We ran r2SCAN on Ba3Al7Si16 (P-43n, No. 218) and found that its reflectivity at 58.4 nm (TDDFT) is 2.9 %, its reflectivity at 30.4 nm (TDDFT) is 0.21 %, its 1/α at 58.4 nm (TDDFT) is 32.2 nm and its 1/α at 30.4 nm (TDDFT) is 177.1 nm.